DFT results

[r²SCAN+D4] Mo₂AsPTe₂ [P6₃mc, No. 186], treated as non-magnetic: mass per unit volume = 7.09 g/cm^3
[r²SCAN+rVV10] HgCrO4 [Cmcm]: phonon-screened binding energy E_b of the lowest-energy exciton = 0.3078 eV, lowest-exciton radius r_exc including lattice polarization = 3.2 Å, relative lowering of the ground-state exciton binding energy by lattice polarization = 37 %, upper phonon energy cutoff capturing nine-tenths of the lattice contribution to screening = 122 meV
[HSE06 hybrid DFT] Li₂SiO₃ [Cmc2₁, No. 36]: net magnetic moment μ = 0.00 μB/atom
[r²SCAN+rVV10] CsTlO [F4̄3m, No. 216]: E_form = -1.05 eV atom⁻¹
[r2SCAN meta-GGA] La₄P₃Se [Pm3̄m, No. 221]: r2SCAN resistivity of a square wire of width 8 nm at 300 K = 52.4 micro-ohm cm
[r²SCAN+rVV10] Ca₇TlIn₂N₂ [Cmmm, No. 65]: mass per unit volume = 4.24 g/cm^3, energy above the lowest-energy combination of other phases = 11 meV/atom, cohesive energy = 3.54 eV atom⁻¹, total DOS at the Fermi energy = 0.45 per eV per atom
[DFT (PBEsol)] HgInPb [P3m1, No. 156]: logarithmically averaged phonon energy ħω_log = 3.2 meV, London magnetic penetration depth of the defect-free crystal = 38 nm, clean-limit coherence length = 144 nm, superconducting gap variation over the Fermi surface = 25 %, product λ⟨ω²⟩ of EPC constant and mean square phonon frequency = 39 meV²
[r²SCAN+U] NiCoO₂ [R3̄m, No. 166]: average volume per atom = 9.4 Å³/atom